Simulation summary

LDA predicts that PbP (P-3m1) has a mean magnitude of the group velocity on the Fermi surface of 7.714 10⁵ m/s.